Calculated properties

| compound | system | method | remark | result |
|---|---|---|---|---|
| wurtzite GaN with Sc on 16.7% of the cation sites | stress-free, one quasi-random Ga40Sc8N48 cell, uniform polarization reversal through the layered hexagonal structure | DFT (r2SCAN) | the same calculation in r2SCAN+rVV10 missed its lab check; real films switch at far lower fields | intrinsic coercive field from the path's steepest slope (forward) 30.9 MV/cm; intrinsic coercive field from the path's steepest slope (backward) 30.9 MV/cm |
| H2O* + I* → HI* + OH* on Si-terminated NbSi2(10-12) | - | harmonic transition-state theory on r2SCAN+rVV10//rev-vdW-DF2 | the same calculation in rev-vdW-DF2 missed its lab check on barriers | log10 of the forward rate constant in s⁻¹ (200 °C, per site at unit coverages) 4.8; log10 of the forward rate constant in s⁻¹ (300 °C, per site at unit coverages) 6.0; log10 of the forward rate constant in s⁻¹ (400 °C, per site at unit coverages) 6.8; log10 of the backward rate constant in s⁻¹ (300 °C, per site at unit coverages) 10.8 |